DFT results

Formula  Space group  Case  Method  Surface energy [J/m²]
SnGe2O6  P-31m  (11-20) surface  DFT (r2SCAN)  1.52
Nb₁₉Ge₅  #10  (011) surface plane  DFT (r2SCAN)  2.20
Sr₄Ti₄N₇  #111  (001) surface plane  DFT (r2SCAN)  0.71
red mercuric iodide  -  (111) surface plane  r2SCAN+rVV10  0.22